According to r²SCAN, Sc3RuGa3Sn2 [P-62m, #189] has a plasma frequency of 1.95 eV, a rms Fermi velocity of 3.34 ×10⁵ m/s, a resistivity times mean free path of 47.3 ×10⁻¹⁶ Ω m², a lowest plasma frequency of 1.67 eV, a highest plasma frequency of 2.08 eV and a resistivity times mean free path along best axis of 43.5 ×10⁻¹⁶ Ω m².
According to r²SCAN, Tc3Pt [P6_3/mmc, #194] has a plasma frequency of 5.42 eV, a rms Fermi velocity of 6.99 ×10⁵ m/s, a resistivity times mean free path of 12.3 ×10⁻¹⁶ Ω m², a lowest plasma frequency of 4.99 eV, a highest plasma frequency of 6.19 eV and a resistivity times mean free path along best axis of 9.25 ×10⁻¹⁶ Ω m².
According to r²SCAN, La6NiIr2 [P21/c] has a plasma frequency of 1.98 eV, a rms Fermi velocity of 2.12 ×10⁵ m/s, a resistivity times mean free path of 28.8 ×10⁻¹⁶ Ω m², a lowest plasma frequency of 1.82 eV, a highest plasma frequency of 2.09 eV and a resistivity times mean free path along best axis of 25.7 ×10⁻¹⁶ Ω m².
According to r²SCAN, MgCoRhSn [F-43m, #216] has a plasma frequency of 3.39 eV, a rms Fermi velocity of 5.31 ×10⁵ m/s and a resistivity times mean free path of 24.0 ×10⁻¹⁶ Ω m².